According to r2SCAN, a (010)-oriented TiNbNi surface (Ima2) (6.1 Å thin film) has a work function of 3.49 eV.
According to r2SCAN, Nb substituting for Sc in Sc2PdCu2 (P4/mbm) (1 in 12) has a lattice constant a of 6.907 Å, a lattice constant c of 3.426 Å, a mean distance from the doped site to its 6 nearest neighbours of 2.603 Å and a change in volume per atom of -1.093 %.
According to PBEsol, Ca_Mg in Mg₂Sc₆O (Fm-3m) (1 of 8 replaced) has a density of states within about 0.4 eV of the Fermi level of 1.189 states/eV per atom.
At the HSE06 level, Ca₂Pt₂Pd₂P₃ (I-4m2) (remark: doubtful: it includes the strain energy of another functional's geometry) shows a formation energy of -1.10 eV/atom.
At the PBEsol level, V_Al[0] (site 3 of 3) in Hf₂CoAl₈ (P4/mmm) (supercell of 33 atoms) shows a density of states within about 0.4 eV of the Fermi level of 0.375 states/eV per atom.
At the PBEsol level, a freestanding sheet of ZrSnSe₄ shows a calculated band gap of 0.00 eV.
At the r2SCAN level, V_Mg[0] (next to 4 Ca and 8 Mg) in CaMg₅La₂ (C2/m) (supercell of 32 atoms) shows a density of states within about 0.4 eV of the Fermi level of 0.816 states/eV per atom.
According to r2SCAN, Mg5STe4 (Imm2) has a mean electron effective mass of 0.25 m_e.